First-principles data

PET-MAD-S 1.6+D3(BJ) (machine-learned potential) gives monoclinic Ca5SeSrTe5 in Cm a volume of 31.5 Å³/atom.

GGA-PBEsol gives hexagonal BaCaP2 in P-6m2 a volume of 28.0 Å³/atom.